Calculated properties

When a regular In-O bond near the interface of amorphous Al2O3 on bixbyite In2O3(001) (0.6 Å into the bixbyite In2O3 from interface 2, total charge 0, reaction: In-O + H2O → In-OH + H-O) is calculated with RPBE (remark: one path at one site in one model; not checked against measurements), the energy of the transition state with respect to the neutral site plus free H2O is 2.25 eV and the energy of the reaction-path end point relative to the neutral site and H2O at infinite separation is 1.97 eV.
When YRh3C (Pm-3m) (r2SCAN structure) is calculated with r2SCAN with spin–orbit coupling, the G/A (ballistic) across (001) is 0.110 ×10¹⁵ S/m², the G/A (ballistic) across (110) is 0.0959 ×10¹⁵ S/m² and the G/A (ballistic) across (111) is 0.0965 ×10¹⁵ S/m².